Calculated properties

Q: What does r2SCAN+rVV10 give for cubic K<sub>2</sub>Se (111) with a monoclinic MoTe<sub>2</sub> (001) overlayer?
A: The minimum distance across the interface d<sub>min</sub> is 3.40 Å and the interface dipole potential step ΔV is 1.43 eV.

Task: estimate the r2SCAN+rVV10 result for cubic AlSb (100) with a cubic PrCd (100) overlayer, fit 2.
Answer: minimum distance across the interface d<sub>min</sub> 3.05 Å and interface dipole potential step ΔV -2.08 eV